Calculated properties

compound; space group; functional; result
Ga34Cu10Ta7; Cmmm; r2SCAN meta-GGA; "electrons per atom (filled shells, Ta 5d) 4.4; band centre from the Fermi level (filled shells, Ta 5d) -2.66 eV; electrons per atom (filled shells, Cu 3d) 9.7; band centre from the Fermi level (filled shells, Cu 3d) -3.58 eV; electrons per atom (filled shells, Ga 4s) 1.1; band centre from the Fermi level (filled shells, Ga 4s) -6.88 eV"
Mg6IrZn; I4/mmm; r2SCAN meta-GGA; "permittivity at 633 nm (ε1) -17; permittivity at 633 nm (ε2) 23"
FeSr3Ge2O9; P-3m1; r2SCAN+U; "mean Bader charge (Sr) 1.63 e; mean Bader charge (Fe) 1.98 e; mean Bader charge (Ge) 2.55 e; mean Bader charge (O) -1.33 e"
Al2Am6SiS14; P3; r2SCAN meta-GGA; "nearest neighbours (Si–S) 2.11 Å; nearest neighbours (Al–S) 2.23 Å; nearest neighbours (Am–S) 2.76 Å"
ZnNi3Mg2; P63/mmc; r2SCAN meta-GGA; "reflectance (450 nm) 43 %; reflectance (550 nm) 61 %; reflectance (633 nm) 69 %; reflectance (650 nm) 69 %"
Ir3Mn; Cmmm; r2SCAN meta-GGA; theoretical band gap with spin-orbit coupling 0.00 eV
CrCu3Tl2F12; C2/m; r2SCAN+U; "nearest neighbours (Cr–F) 1.89 Å; nearest neighbours (Cu–F) 1.89 Å; nearest neighbours (Tl–F) 2.79 Å"
PdCoLiO4; Imma; r2SCAN+U; "elastic constant (C11) 246 GPa; elastic constant (C12) 76.9 GPa; elastic constant (C13) 100 GPa; elastic constant (C22) 255 GPa; elastic constant (C23) 117 GPa; elastic constant (C33) 220 GPa"